Simulation summary

Calculations on the reaction Si-C + H2O → Si-OH + H-C of one molecule with one Si-C bond in SiCO glass without hydrogen (carbon content 9 at.%, represented by Si₄₂C₁₀O₆₄) (at one 1.94 Å Si–C bond selected for a low transition-state energy, attacked Si coordinated by 3 O and 1 C, leaving C by 4 Si at 106°, 110° and 114° to that bond) with r2SCAN on r2SCAN+rVV10 geometries (remark: not checked against measurements; the glass is a bond-switching model) yield a pre-reactive complex energy relative to the separated reactants (free molecule and empty glass) of -0.40 eV.

With r2SCAN+rVV10, we obtain for the reaction P=O + H2O → P(OH)-OH of one molecule with one P=O bond in Si₃₂P₄O₇₄ model of phosphosilicate glass with one phosphorus atom per eight silicon atoms (at one 1.45 Å bond picked for a low transition state and for a low product, with the attacked P bonded to 4 O, and the double bond's O to 1 P) (remark: not checked against measurements; the glass is a bond-switching model) a pre-reactive complex energy relative to the separated reactants (free molecule and empty glass) of -0.40 eV.

With PBE0-D3(BJ) on r2SCAN+rVV10 geometries, we obtain for the reaction P=O + NH3 → P(NH2)-OH of one molecule with one P=O bond in borophosphosilicate glass (BPSG) with 3 B and 2 P atoms per 14 Si atoms (Si₂₈B₆P₄O₇₅ cell) (at one 1.46 Å bond picked for a low product, with the attacked P bonded to 4 O, and the double bond's O to 1 P) (remark: not checked against measurements; the glass is a bond-switching model; other bonds change too) a pre-reactive complex energy relative to the separated reactants (free molecule and empty glass) of -1.51 eV.

With PBE0-D3(BJ) on r2SCAN+rVV10 geometries, we obtain for the reaction Si-H + HBr → Si-Br + H2 of one molecule with one Si-H bond in hydrogenated amorphous silicon carbonitride (a-SiCN:H, 39 at.% H, Si₃₆N₂₂C₂₈H₅₄ cell) (scissile bond 1.5 Å, one site picked for a low-lying TS, Si reaction center bound to 1 H, 2 N and 1 C, departing H bound to 1 Si) (remark: not checked against measurements; the glass is a bond-switching model) a pre-reactive complex energy relative to the separated reactants (free molecule and empty glass) of -0.55 eV.

Calculations on the reaction Si-O + CH3OH → Si-OCH3 + H-O of one molecule with one Si-O bond in methylated silica glass (SiCOH) with three Si atoms for every two methyl groups (simulation cell Si₂₇C₁₈O₄₅H₅₄) (breaking one 1.63 Å bond, chosen for its low saddle-point energy, between an attacked Si with 4 O ligands and a leaving O linking 2 Si at an angle of 134°) with r2SCAN+rVV10 (remark: not checked against measurements; the glass is a bond-switching model) yield a pre-reactive complex energy relative to the separated reactants (free molecule and empty glass) of -0.53 eV.

With rev-vdW-DF2 on r2SCAN+rVV10 geometries, we obtain for the reaction Ge-O + HF → Ge-F + H-O of one molecule with one Ge-O bond in GeO₂ in non-crystalline form (one bond chosen for product stability, 1.77 Å long, coordination 4 O at the attacked Ge and 2 Ge at the leaving O, angle at that O 114°) (remark: not checked against measurements; a learned potential made the glass) a pre-reactive complex energy relative to the separated reactants (free molecule and empty glass) of -0.34 eV.

Calculations on the reaction Ta-O + H2O → Ta-OH + H-O of one molecule with one Ta-O bond in Ta₂O₅ in non-crystalline form (single typical site: bond length 2.05 Å, Ta under attack with 6 O neighbors, departing O with 3 Ta neighbors and angles to the bond of 108° and 124°) with r2SCAN on r2SCAN+rVV10 geometries (remark: not checked against measurements; a learned potential made the glass; other bonds change too; the search is unsure in glasses with a metal) yield a pre-reactive complex energy relative to the separated reactants (free molecule and empty glass) of 0.46 eV.

With r2SCAN on r2SCAN+rVV10 geometries, we obtain for the reaction Si-H + H2O → Si-OH + H2 of one molecule with one Si-H bond in hydrogenated amorphous silicon carbonitride (SiCN:H) with 21% H (modelled as Si46N32C26H28) (at one 1.48 Å bond picked as typical, with the attacked Si bonded to 1 H, 1 N and 2 C, and the leaving H to 1 Si) (remark: not checked against measurements; the glass is a bond-switching model; this glass's gap and easiest reactions may be those of defects) a pre-reactive complex energy relative to the separated reactants (free molecule and empty glass) of -0.30 eV.

Calculations on the reaction Si-CH3 + HF → Si-F + CH4 of one molecule with one Si-CH3 bond in a-SiC:H with 42 at.% H (modeled as Si₄₀C₄₄H₆₀) (at one 1.88 Å bond picked for a low transition state, with the attacked Si bonded to 2 C and 2 Si, and the leaving C to 3 H and 1 Si at angles of 108°, 109° and 114° to the bond) with r2SCAN on r2SCAN+rVV10 geometries (remark: not checked against measurements; the glass is a bond-switching model) yield a pre-reactive complex energy relative to the separated reactants (free molecule and empty glass) of -0.09 eV.

Calculations on the reaction Si-N + H2O → Si-OH + H-N of one molecule with one Si-N bond in amorphous SiOCN containing 11 atomic percent hydrogen (modeled as Si₄₀O₄₀N₁₈C₁₀H₁₄) (N bound to 3 Si is displaced from Si with 2 O and 2 N ligands, at a single representative 1.76 Å bond forming Si–N–Si angles of 119° and 124°) with rev-vdW-DF2 on r2SCAN+rVV10 geometries (remark: not checked against measurements; the glass is a bond-switching model; includes a lasting rearrangement of the glass) yield a pre-reactive complex energy relative to the separated reactants (free molecule and empty glass) of -0.57 eV.

Calculations on the reaction Si-O + NH3 → Si-NH2 + H-O of one molecule with one Si-O bond in Si₂N₂O in non-crystalline form (for one representative 1.61 Å Si–O bond, attacked Si coordinated by 3 O and 1 N, leaving O by 2 Si, Si–O–Si angle 122°) with rev-vdW-DF2 on r2SCAN+rVV10 geometries (remark: not checked against measurements; a learned potential made the glass; other bonds change too) yield a pre-reactive complex energy relative to the separated reactants (free molecule and empty glass) of 0.26 eV.

With rev-vdW-DF2 on r2SCAN+rVV10 geometries, we obtain for the reaction Si-O + H2S → Si-SH + H-O of one molecule with one Si-O bond in SiO₂ in non-crystalline form (site selected as typical, Si–O distance 1.61 Å, first shell of 4 O for the attacked Si and 2 Si for the leaving O, Si–O–Si = 158°) (remark: not checked against measurements; a learned potential made the glass) a pre-reactive complex energy relative to the separated reactants (free molecule and empty glass) of -0.31 eV.